Calculated properties

Task: estimate the r2SCAN on HSE06 geometries result for Zn on In's site next to interstitial F in bixbyite In2O3 (Ia-3) (charge -1, spin 1/2, on the In site with 6 O at a mean 2.18 Å, about C1 symmetry, nucleus: In with 6 O at 2.11 to 2.24 Å, 3.53 Å from the atom with the most spin).
Answer: quadrupolar coupling constant CQ of ¹¹⁵In 121 MHz and Voronoi spin population of the atom -0.002 electrons